DFT results

r2SCAN with HSE06 band edges + a polaron self-interaction correction gives interstitial Al in HfZrO4 in Cmmm (remark: a lower state may be missing) a ZPL for capture of a valence-band hole (initial charge state +2) of 4.45 eV, a reorganization energy for hole capture by the q = +2 defect of 1.01 eV, a mean phonon energy ħω for hole capture at q = +2 of 71 meV, a S (Huang–Rhys, lower bound) for h⁺ capture at q = +2 of 14.2, a classical nonradiative hole-trapping barrier (defect charge +2 before capture) of 2.90 eV and a FWHM at room temperature of the luminescence from hole capture by a centre of charge +2 of 0.67 eV.

LDA predicts that an AbA BcB-stacked MoS₂ bilayer at 0° twist (P⊥ = 2 GPa, sites bottom → top, anions uppercase) (remark: not checked against measurements) has an interlayer distance between facing atomic planes of 2.709 Å, an out-of-plane potential difference (top minus bottom, in vacuum) of -115.6 mV, an ω_shear (rigid layers) of 33.3 cm⁻¹, an interlayer breathing mode frequency in the rigid-layer approximation of 51.4 cm⁻¹, a valence band splitting at the K point (top two bands) of 131 meV and an electrostatic potential offset Δφ of the upper layer relative to the lower (averaged over atomic positions) of -111.3 mV.

CCSD(T)//PBE0-D3(BJ) predicts that the gas-phase reaction Hf(NMe2)(OMe)3 → HfH(OMe)3 + MeN=CH2 (remark: not checked against measurements) has a ΔH_rxn at 298 K of 183.8 kJ mol⁻¹.

r2SCAN-D4//ωB97X-D3(BJ) gives the loss of S⁻ from AsS₂ on gas-phase electron attachment to leave neutral AsS (remark: not checked against measurements) a thermochemical threshold Eth(0 K) of 0.79 eV.

transition-state theory on HSE06-D3(BJ)//r2SCAN+rVV10 with a ωB97M-V cluster correction gives the etch step (*Si)2(*SiH)Si(NH2) + HF(g) + H2O(g) → (*Si)2(*SiH)SiF + H2O(g) + NH3(g) (HF replacing NH2, with H2O as the proton's relay) on (100) face of silicon in the 2×1 reconstruction, with each dimer passivated by one NH₂ and one H and NH₂ confined to one side of the row (cell area 1.18 nm²) (remark: r2SCAN+rVV10 missed its lab check on barriers) a log10 k (k in s⁻¹, reaction from the adsorbed state, 25 °C) of 2.8, a log10 k (k in s⁻¹, reaction from the adsorbed state, 250 °C) of 7.0 and a log10 k (k in s⁻¹, reaction from the adsorbed state, 600 °C) of 9.2.

r2SCAN-D4//ωB97X-D3(BJ) predicts that the gas-phase dissociative ionization e⁻ + IrCp(N2) → IrCp⁺ + N2 + 2 e⁻ (remark: not checked against measurements) has a thermochemical threshold Eth(0 K) of 8.45 eV.

PBEsol gives Mn solute atom at the [11̄0]-axis Σ11 symmetric tilt CSL boundary on the (113) plane of fcc Ir (Γ = 1/0.86 atoms/nm²) (remark: only its sign in r2SCAN was checked against measurements) a Rice-Wang strengthening energy per solute atom (positive = strengthening, negative = embrittling), solute in its most stable site on either fracture surface of -0.09 eV.

HSE06 ΔSCF on r2SCAN+rVV10 geometries predicts that an S atom (in CH3O3S; bonded to 3 O and C) of reacted MeSO3H (split into CH3O3S (on Hf) and H (on O)) on hydroxylated monoclinic HfO2(-111), with 2.3 terminal OH and 2.3 bridging OH per nm² (coverage 0.76 per nm²) (remark: not checked against measurements; other products may be lower) has a ΔBE(S 2p3/2) vs. S bonded to 3 O and C in CH3SO3H(g) of -1.48 eV.